Computed values

| crystal | system | method | remark | activation barrier (from the adsorbed state) [eV] | transition-state energy (relative to the separated reactants) [eV] | reverse barrier (from the adsorbed products) [eV] | overall barrier (largest rise from any state to a later one, desorption included) [eV] |
|---|---|---|---|---|---|---|---|
| hydroxylated α-cristobalite SiO₂(101) (4.9 OH/nm², single silanols) | etch step (*O)3Ge(OH) + HF(g) + H2O(g) → (*O)3GeF + H2O(g) + H2O(g) (HF replacing OH, with H2O as the proton's relay; Ge in place of the reacting Si atom), 1.63 nm² cell | r2SCAN+rVV10 | this method missed its lab check on barriers; a lower path may exist | 0.66 | -0.70 | 0.50 | 1.27 |